Simulation summary

compound; system; functional; remark; result
antipolar Pbca phase of ZrO2 with La and Nb substituted on 6.25% and 6.25% of the cation sites, respectively; clamped to the polar phase's (001) plane at 0% biaxial strain, in its own lowest orientation, one quasi-random Zr28La2Nb2O64 cell; r2SCAN+rVV10; -; "La effective coordination number 6.9; mean La bond length 2.379 angstrom; Zr effective coordination number 6.8; mean Zr bond length 2.151 angstrom; Nb effective coordination number 6.7; mean Nb bond length 2.055 angstrom"
La-doped polar orthorhombic ZrO2 (Pca2₁) with La on 6.25% of cation sites and charge-compensating vacancies on 1.56% of O sites; clamped to the polar phase's (111) plane at -1% biaxial strain, in its own lowest orientation, one quasi-random Zr30La2O63 cell; r2SCAN+rVV10; -; "La effective coordination number 6.6; mean La bond length 2.389 angstrom; Zr effective coordination number 6.6; mean Zr bond length 2.138 angstrom; O effective coordination number 3.3; mean O bond length 2.143 angstrom"
La-doped tetragonal HfO2 (P42/nmc, 12.5% cation substitution, 3.12% of O sites vacant for charge compensation) with dopants sequentially filling adjacent cation planes perpendicular to the b axis of the polar phase; stress-free, Hf28La4O62 cell; r2SCAN+rVV10; the tetragonal cell is distorted, and is tetragonal only on average; "La effective coordination number 7.8; mean La bond length 2.450 angstrom; Hf effective coordination number 6.7; mean Hf bond length 2.139 angstrom; O effective coordination number 3.3; mean O bond length 2.157 angstrom"